Calculated properties

crystal  space group  case  theory  remark  defect formation energy [eV]
In6SrBa4  P-6m2  N_i^× defect, 33-atom cell, from the pure elements  PBEsol  -  -0.7
Sn4CdSe5  I4  v_Se^× defect (next to 1 Cd and 5 Sn), 30-atom cell, from the pure elements  MACE-MPA-0 (machine-learned potential)  -  1.6
Mn2TiSb  Fm-3m  v_Sb^× defect, 32-atom cell, from the pure elements  AM05  doubtful: it includes the strain energy of another functional's geometry  3.2
GaRuY  P-6m2  v_Ga^× defect, 36-atom cell, from the pure elements  HSE06  doubtful: it includes the strain energy of another functional's geometry  1.9
Sn2Ge3SeTe4  Cm  neutral Te-on-Ge antisite (site 2 of 3), 30-atom cell, from the pure elements  rev-vdW-DF2  doubtful: it includes the strain energy of another functional's geometry  1.4
MnTa3  Pm-3n  v_Mn^× defect, 32-atom cell, Mn-rich  AM05  doubtful: it includes the strain energy of another functional's geometry  3.5
Bi3ScO6  P2_1/c  v_Bi^× defect (6-fold site), 40-atom cell, from the pure elements  PBEsol  -  3.5
La3In4Ge  I4/mcm  neutral Ge vacancy, 32-atom cell, from the pure elements  HSE06  doubtful: it includes the strain energy of another functional's geometry  1.0